Formula; Case; Functional; Remark; Passivation reaction energy (negative if exothermic) exchanging atoms with orthorhombic S8 and H2 molecules (Fermi level at mid-gap of In0.5Ga0.5As) [eV]; Passivation reaction energy (negative if exothermic) from H2S, releasing 1/2 H2 (Fermi level at mid-gap of In0.5Ga0.5As) [eV]
Ga dangling bond (backed by two As and one O) with added SH near the interface of Al2O3 on cation-terminated In0.5Ga0.5As(001); 0.4 Å into the In0.5Ga0.5As from interface 1, its upper cation-terminated (001) face against Al2O3; HISS; "one site in one model; the site was built around H, so may be tight; a lower structure may be missing; not checked against measurements"; -1.24; -0.74